DFT results

KSiO2H in Cmcm | mBJ (remark: doubtful) | direction-averaged hole mass mh (harmonic mean) 8.617 m₀
Ni2GeSi in Pmc21 | PBEsol | cell volume per atom 12.5 Å³ per atom
dicobalt phosphide in No. 225 | SevenNet-l3i5 (machine-learned potential) | B0 195 GPa
CdPtLa2Mg4 in No. 38 | AM05 | cell volume per atom 24.2 Å³ per atom
SnAl2Mn3 in No. 65 | LDA (remark: doubtful: it includes the strain energy of another functional's geometry) | ΔEf -0.02 eV per atom
Mn3FeV2Al2 in Fmmm | PBEsol (remark: doubtful; without LO-TO splitting) | highest optical phonon frequency at Γ 434 cm⁻¹
AlIn2YN4 in No. 139, on the lattice of ScIn2AlN4 | PBEsol | calculated bandgap energy 0.88 eV
Ir4MnGd2As3 in No. 115 | HSE06 | calculated bandgap energy 0.00 eV
UCo3 in R-3m, +1.5% biaxial strain in the (0001) plane | PBEsol+SOC | electronic density of states near the Fermi level (within about 0.4 eV) 1.754 states/eV per atom
Al2Fe3Si in No. 164, +2% biaxial strain in the (0001) plane | r²SCAN (remark: doubtful) | cell volume per atom 11.4 Å³ per atom
BSiSbN4 in No. 146 | N12 | cell volume per atom 14.3 Å³ per atom
Cd2STe in No. 160, R3m order with 12% unlike pairs | HSE06 | calculated bandgap energy 0.75 eV